DFT results

Task: estimate the DFT (r2SCAN) result for AcSnGe in Imma.
Answer: shear modulus 17 GPa and Young's modulus 48 GPa

Task: estimate the DFT (r2SCAN) result for BaSr3Ga2Nb2O12 in P42/mcm.
Answer: shear modulus 99 GPa and Young's modulus 250 GPa

Task: estimate the DFT (PBEsol) result for SrY9Ga2S8 in P2/m.
Answer: shear modulus 52 GPa and Young's modulus 130 GPa

Task: estimate the DFT (r2SCAN) result for La2RuN3 in Immm.
Answer: shear modulus 84 GPa and Young's modulus 215 GPa

Task: estimate the DFT (r2SCAN) result for Ba25TiF54 in P1.
Answer: shear modulus 21 GPa and Young's modulus 56 GPa

Task: estimate the DFT (r2SCAN) result for Co3Be2Si in P-3m1.
Answer: shear modulus 162 GPa and Young's modulus 396 GPa

Task: estimate the r²SCAN+rVV10 result for Na2Li7Mg3Au6In3Sn3 in P3m1.
Answer: shear modulus 29 GPa and Young's modulus 74 GPa

Task: estimate the r²SCAN+U result for ordered lithium ferrite (LiFe5O8).
Answer: shear modulus 75 GPa and Young's modulus 196 GPa

Task: estimate the DFT (r2SCAN) result for Ca2Si3O8 in P21/c.
Answer: shear modulus 36 GPa and Young's modulus 88 GPa

Task: estimate the DFT (r2SCAN) result for scandium niobate (ScNbO4) in C2/m.
Answer: shear modulus 54 GPa and Young's modulus 147 GPa

Task: estimate the r²SCAN+rVV10 result for CsSrSb in P4/nmm.
Answer: shear modulus 7 GPa and Young's modulus 19 GPa

Task: estimate the r²SCAN+U result for MoTeO6 in P21/c.
Answer: shear modulus 86 GPa and Young's modulus 190 GPa

Task: estimate the r²SCAN+rVV10 result for MgInSbTe in I212121.
Answer: shear modulus 16 GPa and Young's modulus 42 GPa

Q: What does r²SCAN+rVV10 give for NaTaTe2 in P63/mmc?
A: The shear modulus is 35 GPa and the Young's modulus is 85 GPa.

Q: What does DFT (r2SCAN) give for Y4Zr5W2C8 in C2/m?
A: The shear modulus is 87 GPa and the Young's modulus is 212 GPa.

Task: estimate the DFT (r2SCAN) result for copper monotelluride (CuTe) in P-3m1.
Answer: shear modulus 12 GPa and Young's modulus 31 GPa

Q: What does r²SCAN+U+rVV10 give for Mn2Ti2F15 in P21?
A: The shear modulus is 18 GPa and the Young's modulus is 43 GPa.

Q: What does r²SCAN+rVV10 give for La2ReO5 in I4/m?
A: The shear modulus is 61 GPa and the Young's modulus is 162 GPa.

Task: estimate the r²SCAN+rVV10 result for KThCuPo3 in Cmcm.
Answer: shear modulus 11 GPa and Young's modulus 29 GPa

Q: What does DFT (r2SCAN) give for Tl2InAlP4 in I-4?
A: The shear modulus is 34 GPa and the Young's modulus is 88 GPa.

Q: What does DFT (r2SCAN) give for In7GeCAs7S32 in P1?
A: The shear modulus is 12 GPa and the Young's modulus is 30 GPa.

Q: What does r²SCAN+rVV10 give for TeSe3 in P3121?
A: The shear modulus is 13 GPa and the Young's modulus is 32 GPa.

Task: estimate the r²SCAN+rVV10 result for Na3AsTe3 in P213.
Answer: shear modulus 8 GPa and Young's modulus 22 GPa

Task: estimate the DFT (r2SCAN) result for SrCoGe3 in I4mm.
Answer: shear modulus 45 GPa and Young's modulus 115 GPa